Compound & Case & Theory & Remark & Result \\
\hline
amorphous AlF₃ & ligand transfer F* + SiCl2(CH3)2 → Cl* + SiFCl(CH3)2, which hands Cl to a top Al atom (originally bonded to 5 F), 1.39 nm² cell & ωB97M-V//r2SCAN+rVV10 & r2SCAN+rVV10 missed its lab check on barriers; a higher saddle may lie on the way; one site of one small amorphous model; the barrier may be largely the molecule's release from another site & activation barrier (from the adsorbed state) 1.34 eV; transition-state energy (relative to the separated reactants) 0.24 eV; reverse barrier (from the adsorbed products) 0.84 eV \\
w-aluminum nitride & N-on-Al antisite defect, charge +1, spin 1/2, about Cs symmetry, nucleus: Al with 4 N at 1.86 to 1.98 Å, 2.85 Å from the atom with the most spin, mean of 2 alike & PBEsol on HSE06 geometries & - & quadrupole coupling eQVzz/h of ²⁷Al 7.54 MHz; net spin on the atom (in its Voronoi cell) 0.008 electrons \\